Calculated properties

Sc₃Ru₄Sb in R-3m was studied in SevenNet-0 (machine-learned potential), where its lowest zone-center optical phonon frequency (negative if imaginary) equals 90.13 cm⁻¹. Within PET-OMat-S (machine-learned potential), AlB2-type CrB₂ (+3% biaxial strain in the (0001) plane) is found to have a lowest zone-center optical phonon frequency (negative if imaginary) of 388.1 cm⁻¹. Within DFT-PBEsol, V₅RuGe₂ in P-4m2 is found to have a lowest zone-center optical phonon frequency (negative if imaginary) of 149.4 cm⁻¹. BeHg3S2Te2 in R3m was studied in MACE-MPA-0 (machine-learned potential), where its lowest zone-center optical phonon frequency (negative if imaginary) equals 15.00 cm⁻¹. Sc₃Li₄Si₄ in Immm was studied in PET-OMat-S (machine-learned potential), where its lowest zone-center optical phonon frequency (negative if imaginary) equals 116.5 cm⁻¹. Sr₂PdGa₃ in P6₃/mmc was studied in PET-MAD-S 1.6 (machine-learned potential), where its lowest zone-center optical phonon frequency (negative if imaginary) equals 67.09 cm⁻¹. C₁₀H₂F₂O₂S₂ in C2/c was studied in SevenNet-0+D3(BJ) (machine-learned potential), where its lowest zone-center optical phonon frequency (negative if imaginary) equals 21.98 cm⁻¹. Within WC, Nb₅Mo in P-3m1 is found to have a lowest zone-center optical phonon frequency (negative if imaginary) of 145.1 cm⁻¹. FrKNaSb in P-3m1 was studied in DFT-PBEsol, where its lowest zone-center optical phonon frequency (negative if imaginary) equals 30.65 cm⁻¹. Within DFT-PBEsol, Mg2Zn3S4Se in I-4m2 is found to have a lowest zone-center optical phonon frequency (negative if imaginary) of 34.78 cm⁻¹, a one-third of the trace of the high-frequency dielectric tensor of 5.371, a directionally averaged long-wavelength refractive index of 2.317 and a birefringence (ne − no) of -0.038. Within PET-OMAD-S (machine-learned potential), Hf5P4 in I4/m is found to have a lowest zone-center optical phonon frequency (negative if imaginary) of 67.37 cm⁻¹. Within r2SCAN+D3(BJ), C₁₀H₈Br₂Cl₂N₂Pd in P-1 (at 1 GPa) is found to have a lowest zone-center optical phonon frequency (negative if imaginary) of 46.31 cm⁻¹.